Calculated properties

At the MACE-MPA-0 (machine-learned potential) level, a tetragonal CaCu2Si2(100) slab (I4/mmm) (thickness t = 4.1 Å) shows a surface energy of 1.08 J/m2.

At the PBE level, a C49-TiSi2(001) slab (thickness t = 3.6 Å) (remark: doubtful: it includes the strain energy of another functional's geometry) shows a surface energy of 1.69 J/m2.

At the PBE level, an orthorhombic HfMo(010) slab (Cmmm) (thickness t = 14.7 Å) shows a surface energy of 1.57 J/m2.

At the PBEsol level, the (11-20) surface of alpha-Mg3Bi2 (P-3m1) (9.3 Å film) shows a surface energy of 0.52 J/m2.

According to RPBE, a cubic AlN(110) slab (F-43m) (thickness t = 6.2 Å) (remark: doubtful: it includes the strain energy of another functional's geometry) has a surface energy of 2.10 J/m2.

According to MEAM (force field), an orthorhombic Fe3Co2Ni(100) slab (Cmmm) (thickness t = 3.8 Å) has a surface energy of 2.15 J/m2.

At the PBE level, an orthorhombic TiW(010) slab (Cmmm) (thickness t = 11.3 Å) (remark: doubtful: it includes the strain energy of another functional's geometry) shows a surface energy of 2.42 J/m2.

According to PBEsol, a trigonal ordered In0.5Ga0.25Al0.25P(11-20) slab (P3m1) (thickness t = 8.1 Å) (remark: doubtful: it includes the strain energy of another functional's geometry) has a surface energy of 0.69 J/m2.